Simulation summary

At the PET-OMAD-S (machine-learned potential) level, GaAl2PAs2 [Imm2] shows a formation energy of -0.42 eV per atom.
According to vdW-DF, AgIn2Sn2 [#42] has a computed band gap of 0.00 eV.
According to DFT (LDA), K3HCl2 [#164] has an electron effective mass of 0.46 electron masses.
At the r2SCAN+rVV10 level, omega-niobium (+1.5% uniaxial strain parallel to [1-100]) shows a density of states within about 0.2 eV of the Fermi level of 0.967 states/eV per atom, a mean Fermi velocity of 4.640 10⁵ m/s, an energy relative to the unstrained cell of 2.454 meV/atom and a uniaxial stress, positive in tension of 2.814 GPa.